Calculated properties

Within vdW-DF-cx, Ti3ReS5Se3 (P3m1) is found to have a density of states within about 0.4 eV of the Fermi energy of 0.481 states/eV per atom.
LuBa2Cu3O6 (P4/mmm) was studied in DFT (r2SCAN) (remark: doubtful), where its density of states within about 0.4 eV of the Fermi energy equals 0.220 states/eV per atom.
HfCo6Ge3Si3 (P-6m2) (+1.5% uniaxial strain along [11-20]) was studied in DFT-PBEsol, where its density of states within about 0.4 eV of the Fermi energy equals 0.682 states/eV per atom, its elastic strain energy equals 2.460 meV atom⁻¹ and its uniaxial stress (+ tensile, − compressive) equals 4.395 GPa.
Within GFN1-xTB (tight binding), ReS4Se4W3 (P3m1) (+1% biaxial strain in the (0001) plane) is found to have a density of states within about 0.4 eV of the Fermi energy of 0.247 states/eV per atom.
Within WC, AsBa4Bi (Cmcm) (+2.25% biaxial strain in the (100) plane) is found to have a density of states within about 0.4 eV of the Fermi energy of 0.552 states/eV per atom, an elastic strain energy of 8.600 meV atom⁻¹ and a mean in-plane stress σ∥ (positive = tensile) of 1.480 GPa.
Within DFT-PBE, Cs2O8ScTa2 (P4/mmm) (on the lattice of Cs2LaTa2O8) (remark: doubtful) is found to have a density of states within about 0.4 eV of the Fermi energy of 0.383 states/eV per atom.
Within DFT (LDA), N2NbTa (P3m1) (at 10 GPa) is found to have a density of states within about 0.4 eV of the Fermi energy of 0.303 states/eV per atom.
Within DFT-PBEsol, C2NbSi (P3m1) (-1% uniaxial strain along [11-20]) is found to have a density of states within about 0.4 eV of the Fermi energy of 0.250 states/eV per atom, an elastic strain energy of 1.171 meV atom⁻¹ and a uniaxial stress (+ tensile, − compressive) of -2.893 GPa.
Al2CuSe4 (Fd-3m) was studied in DFT-PBE (remark: doubtful), where its density of states within about 0.4 eV of the Fermi energy equals 0.479 states/eV per atom.
maslovite (BiPtTe) (+1% biaxial strain in the (001) plane) was studied in DFT-PBE, where its density of states within about 0.4 eV of the Fermi energy equals 0.465 states/eV per atom, its elastic strain energy equals 2.276 meV atom⁻¹ and its mean in-plane stress σ∥ (positive = tensile) equals 1.417 GPa.
Within DFT-PBEsol, S4Se4W3Zr (P-6m2) (+2.4% biaxial strain in the (0001) plane) is found to have a density of states within about 0.4 eV of the Fermi energy of 0.189 states/eV per atom.
CrN2Nb (Fd-3m) was studied in DFT (r2SCAN), where its density of states within about 0.4 eV of the Fermi energy equals 0.428 states/eV per atom, its DOS spin polarization near EF equals 23.49 % and its max. atomic spin moment ms equals 2.618 μ_B.
Pt4GeSi3 (Pmc21) was studied in rSCAN, where its density of states within about 0.4 eV of the Fermi energy equals 0.230 states/eV per atom.
MoNb2S8W (Pmm2) (+1% biaxial strain in the (010) plane) was studied in r2SCAN+rVV10, where its density of states within about 0.4 eV of the Fermi energy equals 0.356 states/eV per atom, its elastic strain energy equals 3.075 meV atom⁻¹ and its mean in-plane stress σ∥ (positive = tensile) equals 2.706 GPa.
Within DFT (LDA), S4Se4Sn2WZr (C2/m) (+0.75% biaxial strain in the (100) plane) (remark: doubtful: the average over energy may be far from the value at the Fermi level itself, and can even change the other way) is found to have a density of states within about 0.4 eV of the Fermi energy of 0.432 states/eV per atom.
Within DFT (r2SCAN), C4CrMoW2 (Pmm2) (Pmm2 order with 22% unlike pairs) is found to have a density of states within about 0.4 eV of the Fermi energy of 0.219 states/eV per atom and a total energy with respect to the Pmm2 configuration with 44% unlike-atom pairs of 0.147 meV atom⁻¹.
Within DFT (LDA), TaCo4Al (P-3m1) (spins ferromagnetic) is found to have a density of states within about 0.4 eV of the Fermi energy of 1.280 states/eV per atom, a DOS spin polarization near EF of -12.18 % and a max. atomic spin moment ms of 0.841 μ_B.
Within RPBE, FeRu (Pm-3m) (+2% biaxial strain in the (001) plane, other dimensions held) is found to have a density of states within about 0.4 eV of the Fermi energy of 1.002 states/eV per atom and a max. atomic spin moment ms of 2.697 μ_B.
AlC2Ta (P3m1) was studied in AM05, where its density of states within about 0.4 eV of the Fermi energy equals 0.109 states/eV per atom.
Measurements on MnTe (NiAs type, P63/mmc) find an ordered moment of 5 μB (for Mn). Within PW91, MnTe (Fm-3m) (spins ferromagnetic) is found to have a density of states within about 0.4 eV of the Fermi energy of 0.769 states/eV per atom, a DOS spin polarization near EF of -38.03 % and a max. atomic spin moment ms of 3.912 μ_B.
Within DFT-PBEsol, C4N4Nb7Ta (C2) (+2.4% biaxial strain in the (001) plane, other dimensions held) is found to have a density of states within about 0.4 eV of the Fermi energy of 0.555 states/eV per atom, an elastic strain energy of 26.02 meV atom⁻¹ and a mean in-plane stress σ∥ (positive = tensile) of 15.21 GPa.
Within DFT-PBEsol, Co2NiRuSi8 (R3m) is found to have a density of states within about 0.4 eV of the Fermi energy of 0.324 states/eV per atom.
Ge3Ni8Si (P-6m2) was studied in DFT-PBEsol, where its density of states within about 0.4 eV of the Fermi energy equals 0.548 states/eV per atom.
Within DFT-PBE, C3CrNbTa (Amm2) (no spin) is found to have a density of states within about 0.4 eV of the Fermi energy of 0.680 states/eV per atom.